HSE06 on r2SCAN geometries predicts that an O atom (bonded to 2 Ga and 2 Zn; 3.14 Å from the defect) at an O vacancy holding two H (charge +2; as one H on metal and a hydroxyl; the missing O was bonded to 2 In, 1 Ga and 1 Zn; nearest metals Ga at 1.9 Å, Zn at 2.1 Å, In at 2.3 Å, In at 2.5 Å and Zn at 3.3 Å) in amorphous InGaZnO4 (cooled at 3 K/ps) (remark: such values missed their lab check; a learned potential made the glass) has a nuclear quadrupole coupling constant C_Q of ¹⁷O of 2.46 MHz.